Computed values

Cs3ScSe6U2 in No. 12 / r2SCAN+rVV10 / ΔEf -1.69 eV/atom
AgMnS2 in No. 2 / r2SCAN shifted to the HSE06 gap / computed onset energy in excess of the band gap Eg 0.83 eV / lowest photon energy with direct absorption coefficient α_dir ≥ 10 μm⁻¹ 1.66 eV / α_dir(589 nm) 36 per μm / maximum theoretical PV efficiency for a 0.5-micrometer-thick absorber (direct absorption only) 10.0 %
Co2NiRh5 in No. 139 / DFT-r2SCAN / saturation magnetization 0.95 T / spin polarization at the Fermi level -27 %
BrEu2P in No. 166 / r2SCAN+rVV10 / Drude plasma frequency 0.90 eV / RMS Fermi velocity 1.58 ×10⁵ m/s / ρ0λ product 119 ×10⁻¹⁶ Ω m² / lowest free-carrier plasma energy 0.76 eV / maximum plasma frequency 0.97 eV / resistivity–mean free path product along the best axis 103 ×10⁻¹⁶ Ω m²